DFT results

When EuIr2Sb2 (I4/mmm) is calculated with HSE06 (remark: doubtful: it includes the strain energy of another functional's geometry), the heat of formation is -0.57 eV per atom.
We ran WC on Ni2CuGa (P4/mmm) and found that its heat of formation is -0.27 eV per atom.
When MoZr2TiN2 (Amm2) is calculated with PET-OMat-S (machine-learned potential), the heat of formation is -1.09 eV per atom.
When GdY3Sc4O12 (Pm) is calculated with HSE06 (remark: doubtful: it includes the strain energy of another functional's geometry), the heat of formation is -3.71 eV per atom.
We ran optPBE-vdW on TaWNiAl5 (Pmm2) and found that its heat of formation is -0.25 eV per atom.
We ran SevenNet-l3i5+D3(BJ) (machine-learned potential) on C24H15F6O8PSe8 (P-1) and found that its heat of formation is -0.42 eV per atom.
When Mg3Cu2Cd2P4 (P-3m1) is calculated with PET-OMat-S (machine-learned potential), the heat of formation is -0.29 eV per atom.
When SiGe8C (R3m) is calculated with r²SCAN+rVV10 (remark: doubtful: it includes the strain energy of another functional's geometry), the heat of formation is 0.28 eV per atom.